Computed values

Q: What does MACE-MPA-0 (machine-learned potential) give for monoclinic In3Ga3As5P (Cm)?
A: The Voigt–Reuss–Hill shear modulus is 24.95 GPa, the Hill-averaged Young's modulus is 65.13 GPa, the largest normal-mode wavenumber at the simulation cell's Brillouin-zone center is 298.1 cm^-1 and the energy of mixing ΔE_mix (reference states: InGaAs2 and InGaP2, both in space group R3m) is 3.386 meV per atom.

Q: What does DFT-LDA give for the (0001) surface of alpha-titanium (P63/mmc) (9.2 Å film)?
A: The surface energy σ is 2.24 J/m².
When Ti (P63/mmc) is measured, the mean surface energy is 1.7 J/m².

Task: estimate the MACE-MPA-0 (machine-learned potential) result for the (11-20) surface of trigonal In3PAsSb (P3m1) (8.7 Å film).
Answer: surface energy σ 0.39 J/m²

Task: estimate the GGA-PBEsol result for the (11-20) surface of trigonal Hg3SSeTe (P3m1) (4.5 Å film).
Answer: ionisation energy 5.30 eV

Task: estimate the GGA-PBEsol result for tetragonal Al5P2As3 (I-4m2).
Answer: average volume per atom 21.9 Å3/atom

Task: estimate the DFT-LDA result for orthorhombic W2SSe3 (Pmn21).
Answer: theoretical smallest direct gap 1.169 eV

Task: estimate the DFT-LDA result for the (101) surface of Fe2B (I4/mcm) (6.4 Å film) (remark: doubtful: it includes the strain energy of another functional's geometry).
Answer: surface energy σ 3.42 J/m²

Task: estimate the GGA-PBE result for a neutral Ru vacancy in RuO2 (P42/mnm) (24-atom cell, O-rich) (remark: doubtful: it includes the strain energy of another functional's geometry).
Answer: formation energy E_f -0.21 eV